First-principles data

DFT-r2SCAN gives Zn35MnO36 (P3m1) (remark: or more) an effective hole mass mh* along the direction of largest mass of 50 m_0.

r²SCAN+rVV10 gives Ba16Sn7CS32 (P1) (remark: or more) an effective hole mass mh* along the direction of largest mass of 50 m_0.

r²SCAN+rVV10 predicts that Ta3O6N (Cm) (remark: or more) has an effective hole mass mh* along the direction of largest mass of 50 m_0.

DFT-r2SCAN predicts that Ba3GeO5 (I4/mcm) (remark: or more) has an effective hole mass mh* along the direction of largest mass of 50 m_0.

a calculation of effective masses (r²SCAN on HSE06's structure, without spin-orbit coupling) predicts that K2ZnGeO4 (Pca2_1) (remark: or more) has an effective hole mass mh* along the direction of largest mass of 50 m_0.

DFT-r2SCAN predicts that CdSiN2 (Pna2_1) has an effective hole mass mh* along the direction of largest mass of 2.47 m_0, an energy separation between the highest and second-highest valence bands at the VBM k-point of 0.00 eV, a minimum energy spacing between the highest and second-highest valence bands near the band edge of 0.00 eV and an absolute VBM offset between spin channels of 0.00 eV.

DFT-r2SCAN gives Ag8Ge4TeSe4S7 (P1) an effective hole mass mh* along the direction of largest mass of 2.19 m_0, an energy separation between the highest and second-highest valence bands at the VBM k-point of 0.17 eV, a minimum energy spacing between the highest and second-highest valence bands near the band edge of 0.02 eV and an absolute VBM offset between spin channels of 0.00 eV.

DFT-r2SCAN gives ZnGa2O4 spinel an effective hole mass mh* along the direction of largest mass of 2.07 m_0, an energy separation between the highest and second-highest valence bands at the VBM k-point of 0.37 eV, a minimum energy spacing between the highest and second-highest valence bands near the band edge of 0.00 eV and an absolute VBM offset between spin channels of 0.00 eV.